| Crystal | Space group | Case | Theory | Remark | Result |
|---|---|---|---|---|---|
| GaSb | F-43m | P on Sb's site at the Ga core of the 30° Shockley partial, Burgers vector 1/6⟨112⟩, line along ⟨110⟩, glide plane (111), core structure: glide set, with its core atoms paired along the line, one defect per 17.3 Å of line | HSE06 on r²SCAN geometries | the same calculation in r2SCAN missed its lab check in Si; an electronic state is unsure | binding energy to the dislocation (positive = attractive) at a Fermi level 0.1 eV above the VBM 0.20 eV; binding energy to the dislocation (positive = attractive) at a Fermi level 0.69 eV above the VBM 0.20 eV |
| gallium(III) arsenide | F4̄3m | Sb on As's site at the Ga core of the perfect 60° dislocation, Burgers vector 1/2⟨110⟩, line along ⟨110⟩, glide plane (111), core structure: glide set, with a 5/7 ring and a single period, one defect per 16.0 Å of line | dielectric-dependent r²SCAN hybrid on r²SCAN geometries | the same calculation in r2SCAN missed its lab check in Si | E_b to the dislocation (q = 0, E_b > 0 attractive) 0.57 eV |
| silicon carbide | F4̄3m | interstitial B at the C core of the Lomer edge dislocation, Burgers vector 1/2⟨110⟩, line along ⟨110⟩, glide plane (001), core structure: 5/7 ring, one defect per 12.3 Å of line | r2SCAN | this method missed its lab check in Si; the crystal between the cell's cores is strongly sheared | binding energy to the dislocation (positive = attractive) at a Fermi level 0.34 eV above the VBM 2.42 eV; binding energy to the dislocation (positive = attractive) at a Fermi level 1.66 eV above the VBM 3.83 eV |
| W | Im-3m | interstitial He at the ⟨100⟩ edge dislocation, Burgers vector ⟨100⟩, line along ⟨011⟩, glide plane (011), one defect per 8.9 Å of line | PBEsol | the same calculation in r2SCAN missed its lab check | binding energy to the dislocation (positive = attractive) 3.79 eV |
| silicon | Fd3̄m | interstitial F at the perfect 60° dislocation, Burgers vector 1/2⟨110⟩, line along ⟨110⟩, glide plane (111), core structure: glide set, with a 5/7 ring and its core atoms paired along the line, one defect per 15.4 Å of line | dielectric-dependent r²SCAN hybrid on r²SCAN geometries | the same calculation in r2SCAN missed its lab check | E_b to the dislocation (q = +1, E_b > 0 attractive) 1.17 eV |
| palladium | Fm3̄m | Ir on Pd's site at the 1/2⟨110⟩ edge dislocation, b = 1/2⟨110⟩, line direction ⟨112⟩, slip plane (111), defect spacing of 9.5 Å along the line | RPBE on PBEsol geometries | the same calculation in r2SCAN missed its lab check in other metals; only the best place tried, as it's hardly bound or is repelled | binding energy to the dislocation (positive = attractive) 0.05 eV |
| InP | F-43m | C on P's site at the P core of the 90° Shockley partial, Burgers vector 1/6⟨112⟩, line along ⟨110⟩, glide plane (111), core structure: glide set, with the double-period reconstruction, one defect per 16.7 Å of line | r2SCAN | this method missed its lab check in Si; includes the potential of a charged line, which depends on the cell | E_b to the dislocation (q = -1, E_b > 0 attractive) 0.58 eV |
| C | Fd-3m | interstitial Na at the 90° Shockley partial, Burgers vector 1/6⟨112⟩, line along ⟨110⟩, glide plane (111), core structure: glide set, with the double-period reconstruction, one defect per 10.1 Å of line | HSE06 on r²SCAN geometries | the same calculation in r2SCAN missed its lab check in Si | defect–dislocation interaction energy at E_F = E_g/2 above the VBM, attraction counted as positive, charge 0 at the core and +1 in bulk 7.25 eV; E_b to the dislocation (q = +1, E_b > 0 attractive) 7.09 eV; E_b to the dislocation (q = 0, E_b > 0 attractive) 8.46 eV; E_b to the dislocation (q = -1, E_b > 0 attractive) 9.10 eV |
| aluminum antimonide | F4̄3m | interstitial Zn at the Sb core of the 30° Shockley partial, Burgers vector 1/6⟨112⟩, line along ⟨110⟩, glide plane (111), core structure: glide set, with its core atoms paired along the line, one defect per 17.5 Å of line | HSE06 on r²SCAN geometries | the same calculation in r2SCAN missed its lab check in Si | E_b to the dislocation (q = 0, E_b > 0 attractive) 1.44 eV |
| germanium | Fd3̄m | interstitial Li at the Lomer edge dislocation, Burgers vector 1/2⟨110⟩, line along ⟨110⟩, glide plane (001), core structure: 5/7 ring, one defect per 16.1 Å of line | HSE06 on r²SCAN geometries | the same calculation in r2SCAN missed its lab check in Si; an electronic state is unsure; the crystal between the cell's cores is strongly sheared | binding energy to the dislocation (positive = attractive) at a Fermi level 0.05 eV above the VBM 0.29 eV; binding energy to the dislocation (positive = attractive) at a Fermi level 0.14 eV above the VBM 0.29 eV |
| AlN | P63mc | S on N's site at the threading screw (c-type) dislocation, Burgers vector [0001], line along [0001], lowest core structure found, one defect per 10.0 Å of line | r2SCAN | this method missed its lab check in Si | E_b to the dislocation (q = +1, E_b > 0 attractive) 3.10 eV |
| gallium(III) phosphide | F4̄3m | interstitial Li at the Ga core of the 90° Shockley partial, Burgers vector 1/6⟨112⟩, line along ⟨110⟩, glide plane (111), core structure: glide set, with the double-period reconstruction, one defect per 15.4 Å of line | dielectric-dependent r²SCAN hybrid on r²SCAN geometries | the same calculation in r2SCAN missed its lab check in Si; includes the potential of a charged line, which depends on the cell | E_b to the dislocation (q = +1, E_b > 0 attractive) 0.71 eV |
| aluminum arsenide | F4̄3m | As on Al's site at the Al core of the 30° Shockley partial, Burgers vector 1/6⟨112⟩, line along ⟨110⟩, glide plane (111), core structure: glide set, with its core atoms paired along the line, one defect per 16.1 Å of line | r2SCAN | this method missed its lab check in Si | E_b to the dislocation (q = 0, E_b > 0 attractive) 1.29 eV |
| GaN | P63mc | Sc on Ga's site at the threading edge (a-type) dislocation, Burgers vector 1/3⟨11-20⟩, line along [0001], glide plane (1-100), core structure: 8 ring, one defect per 10.4 Å of line | r2SCAN | this method missed its lab check in Si; the clean core has a lower form, which was corrected for; the core shifts or is rebuilt, so it depends on the defects' spacing | binding energy to the dislocation (positive = attractive) at a Fermi level 0.5 eV above the VBM 1.80 eV; binding energy to the dislocation (positive = attractive) at a Fermi level 2.03 eV above the VBM 1.80 eV |
| BN | F-43m | Be on B's site at the perfect screw dislocation, Burgers vector 1/2⟨110⟩, line along ⟨110⟩, lowest core structure found, one defect per 10.2 Å of line | HSE06 on r²SCAN geometries | the same calculation in r2SCAN missed its lab check in Si | binding energy to the dislocation (positive = attractive) at a Fermi level 1.71 eV above the VBM 0.72 eV; binding energy to the dislocation (positive = attractive) at a Fermi level 4.51 eV above the VBM 0.72 eV |
| aluminum | Fm3̄m | interstitial Al at the 1/2⟨110⟩ 60° dislocation, b = 1/2⟨110⟩, line direction ⟨110⟩, slip plane (111), defect spacing of 8.5 Å along the line | r²SCAN on PBEsol geometries | this method missed its lab check; may not be converged with the cell's size | binding energy to the dislocation (positive = attractive) 2.86 eV |